According to rev-vdW-DF2, MoOCl4 on clean Cu(111) (molecular adsorption, coverage 1.14 nm⁻²) (remark: the same calculation in r2SCAN+rVV10 missed its lab check; at best metastable, as a reacted form is lower in r2SCAN+rVV10) has an adsorption energy, defined as E(adsorbate/surface) − E(surface) − E(free adsorbate) of -2.32 eV. According to LAK on r2SCAN geometries, an In atom (bonded to 5 O; 3.27 Å from the defect) at interstitial H (charge -1; as a hydroxyl; nearest metals Ga at 2.3 Å, In at 2.8 Å, In at 2.9 Å, In at 3.2 Å and In at 3.3 Å) in amorphous InGaZnO4 (remark: such values missed their lab check, which had only other elements; a learned potential made the glass; it may ionize in a larger cell; metals trap two of the electrons, and in HSE06 such forms are almost never as stable as charge +1) has a C_Q (e²qQ/h) of ¹¹⁵In of 191 MHz. According to DD-r2SCAN, Ru on Al's site in alpha-Al2O3 (R-3c) (net spin 2 μB at charge -3 and 1 μB at charge -4, in a metastable form at charge -3) (remark: one charge is never the lowest (negative U); an unsure charge correction) has a trap level Et − Ev (3−/4−) of 9.30 eV and a trap depth Ec − Et (3−/4−) of 0.85 eV. At the r2SCAN level, an In atom (with a share of the trapped electrons; neighbours O at 2.07, 2.16, 2.25 and 2.55 Å; nearest metal Ga at 2.57 Å; 5.26 Å from the defect) at interstitial H (charge -1; as a hydroxyl; nearest metals In at 2.6 Å, Ga at 2.7 Å, In at 2.7 Å, In at 3.1 Å and Zn at 3.2 Å) in amorphous 10:1:1 indium-gallium-zinc oxide (remark: not checked against measurements; a learned potential made the glass; metals trap two of the electrons, and in HSE06 such forms are almost never as stable as charge +1; includes a lasting rearrangement of the glass; without the cell's charged background, about 0.2 eV higher per unit of positive charge; with the core hole its sign may differ) shows an In 1s binding energy shift without final-state effects, relative to the In average in the defect-free film of 0.27 eV and a defect-induced initial-state shift in the In 1s binding energy of the same atom of 0.17 eV. According to r2SCAN+rVV10, SiMeCl3 adsorbed on amorphous SiO2 with 4.1 OH per nm² (molecular adsorption, coverage 0.69 nm⁻²) (remark: this method missed its lab check; one small patch, and a learned potential made the glass; the surface is metastable, as it has a lower form) has an adsorption energy, defined as E(adsorbate/surface) − E(surface) − E(free adsorbate) of -0.70 eV. According to ωB97M-V//ωB97X-D3(BJ), the gas-phase dissociative electron attachment e⁻ + ZnMe2(PMe3) → ZnMe(PMe3)⁻ (as loosely held pieces) + CH3 (remark: not checked against measurements) has a reaction threshold energy from thermochemistry at 0 K of 2.40 eV. At the LDA level, Hf-doped anatase TiO2 (1 Hf replacing Ti per 8 f.u.) (film orientation: (001), biaxial strain: -2%, space group: P-4, axes: ideal anatase cell with a ≤ b) (remark: not checked against measurements) shows a unit-cell dimension a of 3.692 Å, a cell length b of 3.692 Å, a c lattice parameter of 9.920 Å and a V per formula unit of 33.80 Å3. According to HSE06, K at a substitutional site in alpha-germanium (remark: an unsure finite-size correction; a charge may not be stable; not converged with the cell's size; this method missed its lab check on levels) has a ZPL position for hole capture by a center of charge -2 of 0.54 eV. At the ωB97M-V//ωB97X-D3(BJ) level, the gas-phase dissociation IrCl(OH)⁺ → Ir(OH) + Cl⁺ (remark: not checked against measurements; a ground state's spin is unsure; spin-contaminated) shows an energy change on dissociation at 0 K of 7.51 eV. At the r2SCAN ΔSCF level, an O atom (neighbours In at 2.09 Å (which has 5 O), In at 2.13 Å (6 O), In at 2.13 Å (5 O), In at 2.58 Å (6 O); 2.78 Å from the defect) at an O vacancy holding two H (charge 0; as two H on metals; the missing O was bonded to 4 In; nearest metals In at 2.0 Å, In at 2.2 Å, In at 2.3 Å, In at 2.6 Å and In at 3.7 Å) in am-In2O3 (remark: not checked against measurements; a learned potential made the glass) shows an O 1s BE shift vs. mean O BE of the defect-free film of -0.01 eV. According to TASK on r2SCAN geometries, InP (F-43m) with Te on 1.56% of the P sites (3.1×10²⁰ cm⁻³) (periodic array of neutral dopants, at the undoped r2SCAN+rVV10 lattice, no spin-orbit coupling) (remark: the same calculation in HSE06 missed its lab check; the sampled k-points may miss some valleys) has a Fermi level position above the VBM of 2.448 eV, a blue shift of the absorption edge of 0.705 eV, an optical effective mass of the conduction electrons of 0.267 mₑ and an unscreened plasma frequency of 1.26 eV. According to DD-PBE0 on HSE06 geometries, the W interstitial in monoclinic hafnium(IV) oxide (charge +1, spin 1/2, about C1 symmetry, nucleus: Hf with 7 O at 2.10 to 2.26 Å and 1 W at 2.84 Å, 2.84 Å from the atom with the most spin) has an atomic spin population (Voronoi partitioning) of 0.011 electrons. According to r2SCAN+rVV10, SnO2(110) (rutile, initially clean) + 4.7 HCl(ads) per nm² (surface unit cell of 1.29 nm²) (remark: from a provisional projection; sensitive to the slab's thickness) has a bond-averaged Cl-Sn ICOHP for added Cl atoms with Sn coordination number 1 of -5.00 eV and an average covalent bond order ICOBI between Cl and Sn for newly added Cl bonded to 1 Sn of 0.66. According to r2SCAN ΔSCF on HSE06 geometries, an O atom (bonded to 2 Si at 1.62 Å with an angle of 127°; 5.0 Å into the amorphous SiO2 from the interface) in a stack of SiO2 on (001) germanium (remark: atoms' shifts narrowly missed their lab check; one small model of the interface) has an O 1s core-level shift with respect to the mean binding energy in the a-SiO2 interior of -0.04 eV. According to ωB97M-V//ωB97X-D3(BJ), the gas-phase dissociation ZrCl2(OiPr)⁻ → ZrCl(OiPr) + Cl⁻ (remark: not checked against measurements; a ground state's spin is unsure) has an energy change on dissociation at 0 K of 2.79 eV. At the vdW-DF2 level, pyrrole adsorbed on bare Mo(110) (molecular adsorption, coverage 0.89 nm⁻²) (remark: the same calculation in r2SCAN+rVV10 missed its lab check) shows an adsorption energy, defined as E(adsorbate/surface) − E(surface) − E(free adsorbate) of -0.89 eV. According to rev-vdW-DF2, TiI4 on clean CoSi2(111) with a Si-Co-Si trilayer termination (molecular adsorption, coverage 0.91 nm⁻²) (remark: partly dissociated, with a bond stretched by over 18%; at best metastable, as a reacted form is lower in r2SCAN+rVV10) has a shortest interfacial Ti-Co bond, adsorbate Ti to substrate Co of 2.40 Å. According to ωB97M-V/C-PCM//B3LYP-D4, the wet-etch step in which NH3 in water breaks the Si-O bond of the SiO2 cluster model SiF3-OSiH3 (3 additional explicit water molecules, 1 M etchant, associative mechanism) (remark: this method missed its lab check) has a G_rel of the 4th TS (Si–O bond-breaking step, 25 °C, separated reactants as reference) of 29.1 kJ mol⁻¹ and a product-complex free energy at 25 °C, referenced to the free reactants of 5.0 kJ mol⁻¹. According to scalar-relativistic LDA, an isolated pair of neutral Y and Nb atoms (lowest electronic state found, spin-unrestricted) (remark: unlike r2SCAN's) has a difference between the numbers of majority- and minority-spin electrons at 1.8 Å of 2. According to ωB97X-D3(BJ), gaseous ZrF4(PH3) (name: tetrafluoro(phosphine)zirconium) has a Zr Hirshfeld charge of 0.87 e, a Hirshfeld net atomic charge on each fluorine of -0.28 e and a phosphine ligand charge (Hirshfeld) of 0.25 e. According to ωB97X-D3(BJ), gaseous Nb(vinyl)F4⁻ (doublet, anion of: tetrafluoro(vinyl)niobium) has a Nb Hirshfeld charge of 0.75 e, a net Hirshfeld charge of the vinyl fragment of -0.34 e, a lowest Hirshfeld partial charge on any F atom of -0.38 e, a highest Hirshfeld charge on any F atom of -0.32 e, a net Hirshfeld spin population at the Nb site of 0.81 and a Hirshfeld ρ_spin(vinyl) of 0.06. According to B2GP-PLYP-D3(BJ)//ωB97X-D3(BJ), gaseous InMe(OSiMe3) (name: methyl(trimethylsiloxo)indium) (remark: not checked against measurements) has a first vertical ionization energy of 7.47 eV, an AIE of 6.41 eV, an EA_vert of 1.47 eV, an EA (adiabatic) of 1.92 eV and a negative-ion vertical detachment energy of 2.26 eV. According to r2SCAN+rVV10, a C atom (bonded to 3 H and N; C-N 1.40 Å; one of 3 alike) of intact adsorbed Al(NMe2)3 on (2×2)-O/Ru(0001) (0.25 ML, hcp hollow) (at a coverage of 0.99/nm²) has a min. C-H bond distance of 1.09 Å, a largest bond length d(C–H) of 1.19 Å and a z − z(top heavy atom of the adsorbate-free surface) of 1.7 Å. At the LAK on r2SCAN geometries level, an O atom (bonded to 2 Ga and 2 Zn; 3.20 Å from the defect) at an O vacancy holding two H (charge +2; as one H on metal and a hydroxyl; the missing O was bonded to 2 Ga and 2 Zn; nearest metals Ga at 1.8 Å, Zn at 2.2 Å, Ga at 2.3 Å, Zn at 2.5 Å and Ga at 3.2 Å) in a-GaZnO (Ga:Zn = 5:1) (remark: such values missed their lab check; a learned potential made the glass) shows a C_Q(¹⁷O) of -2.65 MHz. At the RPBE level, aluminium (Al) (Fm-3m, cubic) (under (110)[001] shear, all other stress components relaxed) (remark: not checked against measurements; in r2SCAN an instability sets in before the peak) shows a γ_eng at τ_peak of 29.6 %. At the r2SCAN level, the bcc Mo(110) / 7 atomic planes of Ti-terminated rock-salt TiN(111) / bcc Mo(110) junction (listed from the bottom up, matched at 10:9:10 surface cells, strained by up to 0.9%, close-packed rows parallel) (remark: this method missed its lab check; an idealized interface) shows a W_adh (TiN/upper Mo) of 5.05 J/m^2. At the HSE06 level, AlPd2 (Pnma, orthorhombic) (DFT-r2SCAN optimised structure, b0 < a0 < c0) shows a Sharvin conductance per unit area through the (001) plane of 0.630 ×10¹⁵ S/m², a Sharvin conductance per unit area through the (100) plane of 0.448 ×10¹⁵ S/m², a Sharvin conductance per unit area through the (010) plane of 0.599 ×10¹⁵ S/m², a Sharvin conductance per unit area through the (110) plane of 0.559 ×10¹⁵ S/m², a Sharvin conductance per unit area through the (101) plane of 0.504 ×10¹⁵ S/m² and a Sharvin conductance per unit area through the (011) plane of 0.643 ×10¹⁵ S/m². According to r2SCAN+rVV10//rev-vdW-DF2, the reaction Al(N(CH3)2)2I* → Al(N(CH3)2)2* + I* on Al-terminated Al3Ta(110) (remark: this method puts whole depositions too far uphill) has a ΔrE for separately adsorbed species of 0.57 eV. According to B2GP-PLYP-D3(BJ)//ωB97X-D3(BJ), gaseous CH2BrI (name: bromoiodomethane) (remark: not checked against measurements) has an IP_ad (cation rearranges during geometry optimization) of 9.43 eV, an EA (adiabatic, anion made up of loosely associated fragments) of 1.10 eV and an anion vertical detachment energy (anion consists of loosely bound fragments) of 3.17 eV. At the rev-vdW-DF2 level, HCOOH* + Cl* -> HCOO* + HCl* on Ni (111) (remark: this method missed its lab check; only an estimate, as no saddle converged) shows a reaction barrier referenced to the separately adsorbed reactants of 1.05 eV. According to r2SCAN+rVV10, the reaction SiCl2(g) + H* → SiHCl2* (insertion in a surface bond) at a surface Si atom at a step's edge on bilayer-stepped 4H-SiC(000-1):H surface (surface cell area 2.62 nm²) has a zero-point energy correction to the activation energy from the adsorbed state of -0.01 eV, a ΔZPE of the transition state relative to the separated reactants of -0.01 eV, a zero-point energy correction to the adsorption energy before reaction of 0.00 eV and a zero-point vibrational energy (ZPVE) correction to the reaction energy of the product relative to the separated reactants of 0.05 eV. At the r2SCAN+rVV10 level, Ruddlesden-Popper-type Sr3Ti2O7 ((001)-oriented film under 0% biaxial strain, space group I4/mmm) (remark: not checked against measurements) shows an effective number of nearest neighbors around Ti of 6, a largest Ti displacement magnitude u_max from ideal positions of 0.04 Å and a largest O displacement magnitude u_max from ideal positions of 0.05 Å.